First-principles data

WFe2Ni [I-4m2], (100) surface, 3.6 Å film
functional: PBEsol+SOC
N(E) within ~0.2 eV of EF: 1.421 states/eV per atom
largest local spin magnetic moment μ_spin: 2.700 μB
largest magnitude of the atomic orbital moment μL: 0.094 μB

LaIrAuGa2 [P4/nmm], (100) surface, 6.4 Å film
functional: v2-sregTM
N(E) within ~0.2 eV of EF: 0.584 states/eV per atom